Computed values

compound  space group  method  remark  formation energy [eV/atom]
MgZrRhCu  F-43m  PET-OMat-S (machine-learned potential)  -  -0.43
strontium gold arsenide Sr2AuAs  No. 225  SOGGA  -  -0.88
yttrium orthoscandate (YScO3)  No. 74  DFT-HSE06  -  -3.66
intermetallic BaZnGa2Al  No. 119  DFT (LDA)  -  -0.40
gold copper fluoride AuCuF6  No. 148  DFT-r2SCAN  -  -1.34
NbPtIn  F-43m  DFT-HSE06  doubtful: it includes the strain energy of another functional's geometry  -0.58
MgCaH2N2  No. 58  PET-OMat-S (machine-learned potential)  -  -0.64
B2PSb  C2/m  DFT-PBEsol  -  0.78
HfZrSe2Te2  No. 10  rev-vdW-DF2  -  -1.19
Cu2CdSnSSe3  Cm  r2SCAN+D3(BJ)  doubtful: it includes the strain energy of another functional's geometry  -0.46
Al2MgGeN4  No. 121  RPA@r2SCAN  -  -1.13
Zr3TiS5Se3  No. 156  optPBE-vdW  -  -1.53